[a mean-field microkinetic model on rev-vdW-DF2 (worse than guessing on published processes)] thermal ALD of RuAl on Al-terminated RuAl(100) from Ru(acac)3, then Al(CH3CH(CH2)CH3)3, doses: 10 Pa for 2 s then 100 Pa for 10 s, with 5 s purges, acac: acetylacetonate (remark: this model missed its lab check; the model has no sink for the precursor's carbon, so any that stays limits growth; saturation is unsure, as dense layers rebuild the surface; no growth of RuAl, with solid Al2O3 favoured; that may be false, as this functional puts deposition too far uphill; the co-reactant alone keeps depositing its own metal): net Al growth per cycle (100 °C) = 0.012 atoms/nm², net Ru growth per cycle (100 °C) = 0.011 atoms/nm², net Al growth per cycle (200 °C) = 0.65 atoms/nm², net Ru growth per cycle (200 °C) = 0.033 atoms/nm²